Computed values

ZnO (P63mc) at a doping level of 1.2×10²¹ cm⁻³ (2.78% substitution of Zn by Sb), periodic impurity array (q = 0), undoped r2SCAN latt. params., site sym. 3m, w/o SOC by r2SCAN (remark: not checked against measurements; another form is close in energy, and other methods may prefer it) → band velocity at the Fermi surface normalized to the undoped band's (corrected for the dopant array's band folding) 0.87, Bloch spectral weight of the unfolded band at the Fermi level E$_F$ 76 %, Sb band character at E$_F$ 6.0 %, pre-doping band weight on the replaced atom at E$_F$ 1.2 %
the gas-phase oxidative addition Fe(CO)4 + H2 → FeH2(CO)4 by PW6B95-D3(BJ)//ωB97X-D3(BJ) (remark: the same calculation in ωB97M-V missed its lab check on transition metals' reaction enthalpies) → ΔH$_r$(T = 298 K) -69.3 kJ mol⁻¹
gas-phase reaction Ti(NMe2)4 + H2 → TiH(NMe2)3 + HNMe2 by ωB97M-V//PBE0-D3(BJ) (remark: not checked against measurements) → 298 K reaction enthalpy 81.3 kJ mol⁻¹, reaction Gibbs energy, Δ$_r$G, at T = 298 K and p = 1 bar 67 kJ mol⁻¹, reaction Gibbs energy, Δ$_r$G, at T = 500 K and p = 1 bar 56 kJ mol⁻¹, reaction Gibbs energy, Δ$_r$G, at T = 700 K and p = 1 bar 45 kJ mol⁻¹
alpha-quartz SiO2 (space group P3221), B on Si's site next to interstitial H, charge +1, spin 1/2, about C1 symmetry, nucleus: Si with 4 O at 1.60 to 1.65 Å, 3.39 Å from the atom with the most spin by HSE06 (remark: HSE06, which gave the structure, may spread the hole too far; the isotropic part lacks core polarization) → ²⁹Si isotropic hyperfine coupling constant 10.5 MHz, b(²⁹Si) (A∥ = a + 2b) -0.47 MHz
clean W(110) surface, O atom (in C4H10AlO; bonded to C and Al, and to W of the surface) of reacted AlMe2(OiPr) (split into C4H10AlO (on W) and CH3 (on W)), coverage = 0.88/nm2 by RPBE ΔSCF on r2SCAN+rVV10 geometries (remark: not checked against measurements; other products may be lower) → core-level O 1s binding-energy shift (relative to O bonded to C and Al in gaseous AlMe2(OiPr), after adding the adsorbate-free surface's work function) -0.42 eV
gallium arsenide (space group F$\bar{4}$3m), Ga_As at the perfect screw dislocation, Burgers vector 1/2⟨110⟩, line along ⟨110⟩, core structure: glide set, reconstructed with a double period, one defect per 16.0 Å of line by r2SCAN → d$_{NN}$(Ga) at the dislocation core, q = 0 2.4 Å, net atomic charge of Ga at the dislocation core from Löwdin population analysis, charge state 0 0.04 e, separation between the most favourable binding site and the centre of the dislocation core in charge state 0 0.9 Å, Voronoi excess volume, before segregation, of its most favourable core site at charge 0 5.6 %
amorphous-phase In$_2$O$_3$, O atom (bonded to 3 In; 2.86 Å from the defect) at interstitial H (charge -1; as H on metal; nearest metals In at 1.8 Å, In at 2.0 Å, In at 2.8 Å, In at 3.2 Å and In at 3.3 Å) by LAK on r2SCAN geometries (remark: such values missed their lab check; a learned potential made the glass; usually not the lowest form at this charge; the sign means little, as η is near 1) → oxygen-17 quadrupolar coupling C_Q 5.50 MHz
antipolar orthorhombic HfO$_2$ (Pbca) with 3.12% of the cations replaced by Nb and 1.56% of the anions by N, relaxed lattice parameters and positions (zero stress), one Hf$_{31}$NbO$_{63}$N SQS, no configurational averaging by HSE06 on r2SCAN+rVV10 geometries (remark: not checked against measurements) → calculated band gap (counting any defect levels) 4.67 eV
Si(100)-(2×1) passivated with one H per dimer atom (two per dimer), etch step (*Si)SiF3 + HF(g) + HF(g) → *SiH + HF(g) + SiF4(g) (HF breaking the last Si-Si back bond, with a second HF as the proton's relay; once the site has reacted with 2 HF), 1.18 nm^2 surface supercell by transition-state theory on r2SCAN+rVV10 (remark: this method missed its lab check on barriers) → log10 of the unimolecular rate constant in s⁻¹ at 25 °C, adsorbed state to transition state -12.1, log10 of the unimolecular rate constant in s⁻¹ at 250 °C, adsorbed state to transition state -1.8, log10 of the unimolecular rate constant in s⁻¹ at 600 °C, adsorbed state to transition state 3.7
bare Ru(0001), reaction Ru(EtCp)2 → C14H17Ru* + H* (by C-H scission; Ru(EtCp)2 = bis(ethylcyclopentadienyl)ruthenium) at a full inhibitor layer of acetic acid (bound by AcOH → C2H3O2* + ½ H2; 7.6 per nm²), 1.57 nm² cell by r2SCAN+rVV10 (remark: not checked against measurements; from a constrained structure, not a true saddle; the inhibitors move aside, over an unknown barrier) → E$_{TS}$ relative to the separated reactants 3.10 eV, ΔE‡ (from the adsorbed state) 3.63 eV, change in transition-state energy on inhibition, inhibited minus uninhibited, most favourable site on each surface 5.40 eV
Co(cyclo[CCHCHCHCH])Cp adsorbed on Co(0001) by rev-vdW-DF2 → Bader charge on the adsorbate (net) -0.47 e, adsorption-induced work function shift Δφ for a surface area of 1.33 nm² per adsorbate -0.97 eV, highest harmonic wavenumber of the adsorbate 3152 cm⁻¹
hafnium silicate (space group I4$_1$/amd), O-site vacancy, charge -3, spin 1/2, about Cs symmetry, nucleus: Hf with 6 O at 2.20 to 2.74 Å, 1 Si at 2.53 Å and 1 Hf at 3.06 Å, with the most spin by r2SCAN on HSE06 geometries (remark: the state is in doubt) → spin density integrated over the atom's Voronoi cell 0.354 electrons
bond scission in a free TiCl$_3$(OH) molecule to form TiCl$_3$ and OH by PBE0-D3(BJ)//ωB97X-D3(BJ) (remark: not checked against measurements) → BDE at 0 K 4.25 eV
intermetallic ZrAl (space group Cmcm), substitutional O (O_Al) in the off-centre configuration by r2SCAN (remark: may depend on the cell's size) → defect relaxation volume (192-site supercell) -7.2 Å³, shortest defect–Zr distance 2.08 Å, displacement of the O defect atom from its site center 1.12 Å
anatase TiO2 with 2 Nd for Ti and 1 O vacancy in 12 formula units, lowest arrangement found, stress-free, space group P1 by r2SCAN+rVV10 (remark: not checked against measurements; the anatase cell is partly reconstructed) → effective coordination number of Nd 6.1, maximum Nd displacement from the ideal position 0.82 Å, maximum O displacement from the ideal position 1.39 Å
4H-SiC(0001) with H on all other sites, reaction SiH3* → SiH2* + H* (decomposition of an adsorbed fragment; the group's H moves to a surface Si atom that is two bonds from its site) at two neighbouring top atoms (Si-SiH3 and bare Si), periodic surface cell, 0.98 nm² by rev-vdW-DF2//r2SCAN+rVV10 (remark: r2SCAN+rVV10 missed its lab check on barriers) → activation barrier 0.39 eV, reverse activation energy 0.45 eV